Simulation summary

r2SCAN run on Zn2MnPN4 (No. 42) finished: lattice constant a = 6.325 Å, lattice constant b = 6.327 Å, lattice constant c = 8.540 Å
HSEsol run on In2PSb (No. 156), Se replacing P, 1 of 9 replaced finished: density of states within about 0.4 eV of the Fermi level = 0.121 states/eV per atom
HSEsol run on ZnO (No. 87) finished: calculated smallest direct gap = 2.674 eV; vs observed: ZnO (P63mc): band gap 3.2 eV (300 K)
SCAN+rVV10 run on Ag2CdSiS4 (No. 31), Cu replacing Cd, 1 of 4 replaced (remark: doubtful: the moment doesn't fit the electron count, so bands are partly filled on this k-mesh) finished: net spin moment of the cell = 0.703 μB, largest spin moment on one atom = 0.155 μB
r2SCAN run on MoRh7 (No. 225), neutral Rh vacancy (next to 12 Rh), simulation box of 32 atoms finished: density of states within about 0.4 eV of the Fermi level = 1.109 states/eV per atom
r2SCAN run on ZrIr2Pd (No. 123), Hf replacing Zr, 1 of 8 replaced finished: substitution energy = -0.16 eV
PBEsol run on BaRh2Zn (No. 160), (11-20) face, slab thickness = 6.6 Å finished: work function = 3.25 eV
r2SCAN run on TiSn3S6Se2 (No. 5), neutral S vacancy (site 1 of 3), supercell size: 24 atoms, reference: pure elements finished: formation energy = 1.26 eV
PBEsol run on YLuTa2O8 (No. 82) finished: median energy of the optical transitions = 8.449 eV
r2SCAN run on SrCu2Al3 (No. 63), neutral Al vacancy (7-fold site), simulation box of 24 atoms finished: mean outward shift of the defect site's first shell of neighbours = -0.001 Å, largest shift of a host atom = 0.157 Å
HISS run on V2W (No. 227), Fe replacing W, 12.5% Fe substitution finished: density of states within about 0.4 eV of the Fermi level = 0.307 states/eV per atom, spin polarisation near the Fermi level = 16.08 %, net spin moment of the cell = 5.338 μB, largest spin moment on one atom = 3.689 μB
HSE06 run on Nb4W2Mo3 (No. 164), Sc replacing Nb (14-fold site), 1 of 16 replaced (remark: doubtful: the average over energy may be far from the value at the Fermi level itself, and can even change the other way) finished: density of states within about 0.4 eV of the Fermi level = 0.567 states/eV per atom
rMGGAC run on MgZn3S4 (P-43m), Bi substituting for S, 1 in 16 finished: net spin moment of the cell = 1 μB, largest spin moment on one atom = 0.381 μB
r2SCAN+D3(BJ)-ATM run on YScCu2Ga2 (No. 164), (11-20) face, slab thickness = 4.2 Å finished: work function = 3.93 eV
r2SCAN+rVV10 run on MoTlOI4 (No. 1), neutral I vacancy (site 2 of 2), simulation box of 28 atoms (remark: not the ground state) finished: net spin moment of the cell = 5 μB, largest spin moment on one atom = 0.892 μB
HISS run on RbNiBr3 (No. 194), (10-10) face, slab thickness = 18.8 Å (remark: not the ground state) finished: largest spin moment on one atom = 1.690 μB